Bi$_{2}$GaZr$_{3}$TaHf$_{2}$ (No. 38) | HSE06 (remark: doubtful: it includes the strain energy of another functional's geometry) | excess enthalpy over a mechanical mixture of P-62m Hf$_{3}$Zr$_{3}$GaBi$_{2}$ and P-62m Ta$_{3}$Zr$_{3}$GaBi$_{2}$ -9.512 meV atom⁻¹